DFT results

[HSE06] FrRbMnF6 [F-43m], (110) surface, 9.4 Å film: net moment = 0.33 μB per atom
[HSE06+D3(BJ)] PtVS4 [C2/m], atomically thin sheet, 1 layer: net moment = 0.17 μB per atom